Calculated properties

compound & system & method & remark & net Ru growth per cycle (100 °C) [atoms/nm²] \\
\hline
thermal ALD of Ru on Ru(0001) from Ru(CO)5, then H2O & doses: 10 Pa for 2 s then 100 Pa for 10 s, with 5 s purges & a mean-field microkinetic model on r2SCAN+rVV10//rev-vdW-DF2 (worse than guessing on published processes) & this model missed its lab check; the model has no sink for the precursor's carbon, so any that stays limits growth; unlimited, CVD-like growth from an endless supply of gas & 0.16 \\